Computed values

## Mg3Pd2Ag3 (P-62m), Cd substituting for Mg, 1 in 9
AM05 results
average DOS within approximately ±0.4 eV of the Fermi level: 0.327 states/eV per atom

## tetragonal HfTiRh₆ (No. 123)
SOGGA11 results
average DOS within approximately ±0.4 eV of the Fermi level: 0.917 states/eV per atom

## tetragonal V₂CuAl (No. 123), silver atom occupying a copper lattice site, 1-in-8 replacement
BEEF-vdW results
average DOS within approximately ±0.4 eV of the Fermi level: 0.899 states/eV per atom

## tetragonal WCo₂Al (No. 123), chromium atom occupying a tungsten lattice site, 1-in-8 replacement
r2SCAN+SOC results
average DOS within approximately ±0.4 eV of the Fermi level: 0.519 states/eV per atom

## rock-salt TaC (Fm-3m), Ir substituting for Ta, 1 in 16
AM05 results
average DOS within approximately ±0.4 eV of the Fermi level: 0.356 states/eV per atom

## monoclinic CaPdGa₂Si (No. 5)
r2SCAN+SOC results
average DOS within approximately ±0.4 eV of the Fermi level: 0.288 states/eV per atom

## NbWSe2Te2 (Cm), Bi substituting for Se (site 1 of 4), 6.25% Bi
rev-vdW-DF2 results
average DOS within approximately ±0.4 eV of the Fermi level: 0.572 states/eV per atom

## monoclinic Zr₅Ru₆Al (No. 12), hafnium atom occupying a zirconium lattice site (site 3 of 3), 1-in-10 replacement
r2SCAN+SOC results
average DOS within approximately ±0.4 eV of the Fermi level: 0.258 states/eV per atom

## monoclinic Co₂AgCu₂Al₅ (No. 8), neutral missing aluminum atom (6-fold site), 30 atoms/cell
TM results
remark: doubtful: the average over energy may be far from the value at the Fermi level itself, and can even change the other way
average DOS within approximately ±0.4 eV of the Fermi level: 0.475 states/eV per atom

## trigonal NiCuSn₂ (No. 164), aluminum atom occupying a tin lattice site, 1-in-18 replacement
HISS results
average DOS within approximately ±0.4 eV of the Fermi level: 0.276 states/eV per atom

## hexagonal CaCu₂Ge (No. 194), neutral interstitial copper, 32 atoms/cell
DFT (r2SCAN) results
average DOS within approximately ±0.4 eV of the Fermi level: 0.294 states/eV per atom

## Ta3NbSe3S3 (Pm)
hybrid DFT (HSE06) results
average DOS within approximately ±0.4 eV of the Fermi level: 0.291 states/eV per atom
ΔE_mix vs. Pm Nb₄Se₃S₃ and Pm Ta₄Se₃S₃: -8.472 meV/atom

## cubic Rh₆Al₂B (No. 225), cadmium atom occupying an aluminum lattice site, 1-in-8 replacement
hybrid DFT (HSE06) results
average DOS within approximately ±0.4 eV of the Fermi level: 0.497 states/eV per atom

## monoclinic Ba₂PtAs₂ (No. 12), silicon atom occupying an arsenic lattice site (3-fold site), 1-in-12 replacement
DFT (PBEsol) results
average DOS within approximately ±0.4 eV of the Fermi level: 0.425 states/eV per atom

## trigonal tungsten semicarbide (W₂C) (No. 162)
DFT (r2SCAN) results
average DOS within approximately ±0.4 eV of the Fermi level: 0.528 states/eV per atom

## β-MoGe2 (I4/mmm), Pb substituting for Ge, 1 in 18
DFT (PBEsol) results
remark: doubtful: the average over energy may be far from the value at the Fermi level itself, and can even change the other way
average DOS within approximately ±0.4 eV of the Fermi level: 0.268 states/eV per atom